Computed values

Q: What does r²SCAN give for a (130) slab of Zr8ZnAl5 in Cmmm, orthorhombic?
A: The surface energy is 1.95 J/m².